Simulation summary

When YNiSb (F-43m) (+3% uniaxial strain along [001], other dimensions held) is calculated with PBEsol, the energy relative to the unstrained cell is 10.77 meV/atom and the uniaxial stress, positive in tension is 5.487 GPa.

When wurtzite ZnS (P63mc, no. 186) ((0001) in-plane biaxial strain of +2%) is calculated with PET-OMat-S (machine-learned potential), the energy relative to the unstrained cell is 7.252 meV/atom and the mean in-plane stress, positive in tension is 2.705 GPa.

When fcc Al (under biaxial strain of +1.5% in the (001) plane, other dimensions fixed) is calculated with r2SCAN (remark: doubtful: the k-mesh, or the interpolation on it, may be too coarse), the energy relative to the unstrained cell is 5.053 meV/atom and the mean in-plane stress, positive in tension is 3.221 GPa.

When fcc Ag ((001) in-plane biaxial strain of -1%) is calculated with EAM (force field), the energy relative to the unstrained cell is 1.058 meV/atom and the mean in-plane stress, positive in tension is -1.025 GPa.

When Li2PdO2 (Immm, no. 71) (-2.25% strain applied along the [010] axis) is calculated with PBE, the energy relative to the unstrained cell is 2.168 meV/atom and the uniaxial stress, positive in tension is -2.884 GPa.

We ran r2SCAN on SrGaSnH (P3m1) (+1.5% uniaxial strain along [0001]) and found that its energy relative to the unstrained cell is 0.753 meV/atom and its uniaxial stress, positive in tension is 0.794 GPa.

We ran revPBE on AlBNAs (R3m, no. 160) ((0001) in-plane biaxial strain of -1%) and found that its energy relative to the unstrained cell is 3.096 meV/atom and its mean in-plane stress, positive in tension is -3.850 GPa.

We ran r2SCAN on tetragonal SiS2 (I-42d) (-1.5% biaxial strain in the (001) plane) and found that its energy relative to the unstrained cell is 0.887 meV/atom and its mean in-plane stress, positive in tension is -0.381 GPa.